Simulation summary

According to transition-state theory on optB88-vdW//r²SCAN+rVV10, bis(acetylacetonato)dicarbonylruthenium adsorbed on bare W(110) (1.48 nm² cell, gas at 10 Pa) (remark: not checked against measurements; crowded by its periodic images; the adsorbed molecule has a nearly broken bond) has a base-10 logarithm of the equilibrium fractional coverage of the intact adsorbate at 250 °C, without reactions of 0.0.

At the transition-state theory on rev-vdW-DF2//r²SCAN+rVV10 level, (benzene)(1,3-cyclohexadiene)ruthenium adsorbed on a full inhibitor layer of (dimethylamino)trimethylsilane (bound by SiMe3(NMe2) → SiC5H14N* + ½ H2; 1.9 per nm²), less one molecule per cell, on clean (0001) facet of Ru (1.57 nm² cell, gas at 10 Pa) (remark: not checked against measurements; with estimated vibrations) shows a base-10 logarithm of the equilibrium fractional coverage of the intact adsorbate at 250 °C, without reactions of 0.0.

According to transition-state theory on ωB97M-V//r²SCAN+rVV10, MoO2Cl2 adsorbed on a full inhibitor layer of isopropanol (bound by iPrOH + OH* → C3H7O* + H2O; 3.6 per nm²) on amorphous Al2O3 with 7.2 OH per nm² (1.11 nm² cell, gas at 10 Pa) (remark: not checked against measurements; one patch of a glass that a learned potential made; the slab has a lower form; with estimated vibrations) has a base-10 logarithm of the equilibrium fractional coverage of the intact adsorbate at 400 °C, without reactions of -9.5.

At the transition-state theory on rev-vdW-DF2//r²SCAN+rVV10 level, Mo(CO)6 adsorbed on low-cristobalite SiO2(101) carrying 4.9 surface-bound Cl per nm² (1.63 nm² cell, gas at 10 Pa) (remark: not checked against measurements) shows a base-10 logarithm of the equilibrium fractional coverage of the intact adsorbate at 250 °C, without reactions of -10.2.

According to transition-state theory on HSE06-D3(BJ)//r²SCAN+rVV10, MoCl5 adsorbed on a full inhibitor layer of butanethiol (bound by BuSH + OH* → C4H9S* + H2O; 3.3 per nm²) on amorphous HfO2 with 6.7 OH per 100 Å² of surface (1.19 nm² cell, gas at 10 Pa) (remark: not checked against measurements; one patch of a glass that a learned potential made; with estimated vibrations) has a base-10 logarithm of the equilibrium fractional coverage of the intact adsorbate at 400 °C, without reactions of -2.5.

According to transition-state theory on r²SCAN+rVV10, (benzene)(1,3-cyclohexadiene)ruthenium adsorbed on clean TiN (100) facet (1.16 nm² cell, gas at 10 Pa) (remark: not checked against measurements; the adsorbed molecule has a nearly broken bond) has a base-10 logarithm of the equilibrium fractional coverage of the intact adsorbate at 250 °C, without reactions of -3.4.

At the transition-state theory on rev-vdW-DF2//r²SCAN+rVV10 level, tetrakis(dimethylamido)hafnium adsorbed on 4H-SiC(0001), with one OH on each top Si atom (0.98 nm² cell, gas at 10 Pa) (remark: not checked against measurements; on the hexagonally stacked one of this polytype's two terraces) shows a base-10 logarithm of the equilibrium fractional coverage of the intact adsorbate at 250 °C, without reactions of -12.2.

According to transition-state theory on optB88-vdW//r²SCAN+rVV10, RuO4 adsorbed on a full inhibitor layer of octylphosphonic acid (bound by OctPO3H2 + NH2* → PC8H18O3* + NH3; 4.3 per nm²), less one molecule per cell, on a-Si3N4 slab terminated by NH2 (4.3 nm⁻²) and NH (4.3 nm⁻²) (1.16 nm² cell, gas at 10 Pa) (remark: not checked against measurements; one patch of a glass that a learned potential made; the reference layer relaxed to a lower form; the slab has a lower form; with estimated vibrations) has a base-10 logarithm of the equilibrium fractional coverage of the intact adsorbate at 250 °C, without reactions of -7.8.

At the transition-state theory on r²SCAN+rVV10 level, Mo(CO)6 adsorbed on a full inhibitor layer of ethanethiol (bound by EtSH → C2H5S* + ½ H2; 5.9 per nm²), less one molecule per cell, on bare Mo(110) (1.54 nm² cell, gas at 10 Pa) (remark: not checked against measurements; with estimated vibrations) shows a base-10 logarithm of the equilibrium fractional coverage of the intact adsorbate at 250 °C, without reactions of -10.0.

According to transition-state theory on optB88-vdW//r²SCAN+rVV10, dichlorobis(cyclopentadienyl)hafnium adsorbed on a full inhibitor layer of acetylacetone (enol) (bound by Hacac → C5H7O2* + ½ H2; 2.7 per nm²), less one molecule per cell, on clean (111) facet of Cu (1.48 nm² cell, gas at 10 Pa) (remark: not checked against measurements; the inhibitors move aside, over an unknown barrier; with estimated vibrations) has a base-10 logarithm of the equilibrium fractional coverage of the intact adsorbate at 250 °C, without reactions of -3.3.

At the transition-state theory on optB88-vdW//r²SCAN+rVV10 level, bis(cyclopentadienyl)cobalt adsorbed on Cu2O(100) slab with 5.6 bridge-bonded OH per nm² (native Cu oxide model) (1.43 nm² cell, gas at 10 Pa) (remark: not checked against measurements) shows a base-10 logarithm of the equilibrium fractional coverage of the intact adsorbate at 250 °C, without reactions of -5.9.

According to transition-state theory on HSE06-D3(BJ)//r²SCAN+rVV10, PH3 adsorbed on Si(100)-(2×1), with one H on each dimer atom (1.18 nm² cell, gas at 10 Pa) (remark: not checked against measurements) has a base-10 logarithm of the equilibrium fractional coverage of the intact adsorbate at 250 °C, without reactions of -7.8.

At the transition-state theory on r²SCAN+rVV10 level, tetrakis(dimethylamido)hafnium adsorbed on a full inhibitor layer of acetylacetone (enol) (bound by Hacac → C5H7O2* + ½ H2; 2.7 per nm²) on clean (0001) facet of Co (1.47 nm² cell, gas at 10 Pa) (remark: not checked against measurements; with estimated vibrations) shows a base-10 logarithm of the equilibrium fractional coverage of the intact adsorbate at 250 °C, without reactions of -8.9.